Simulation summary

1. pristine C54 TiSi2(001), surface Ti atom (bonded to 7 Si, and to C and Co of the adsorbate; 0.1 Å below the adsorbate-free surface's top heavy atom) beside intact adsorbed CoCp(CO)2, adsorbate coverage of 0.64 per nm²: PBEsol ΔSCF on r2SCAN+rVV10 geometries (remark: its lab check passed, but had no case like this; the thin slab distorts; the surface is metastable, as it has a lower form; at best metastable, as a reacted form is lower; a bond of the surface opens) Ti 2p3/2 CLS relative to the substrate component 0.50 eV
2. pristine TiN(100), surface Ti atom (bonded to 5 N, and to C of the adsorbate; 0.1 Å below the adsorbate-free surface's top heavy atom; one of 2 alike) beside intact adsorbed CoCp(CO)2, adsorbate coverage of 0.86 per nm²: PBEsol ΔSCF on r2SCAN+rVV10 geometries (remark: its lab check passed, but had no case like this; partly dissociated, with a bond stretched by over 18%) Ti 2p3/2 CLS relative to the substrate component 0.07 eV
3. bare rutile TiO2(110), surface Ti atom (bonded to 5 O; 1.4 Å below the surface's top heavy atom; one of 6 alike): HSE06 ΔSCF on r2SCAN+rVV10 geometries (remark: less sure, as electrons probably drifted into a level that the hole pulls down; less sure for a transition metal in a compound) Ti 2p3/2 CLS relative to the substrate component 0.04 eV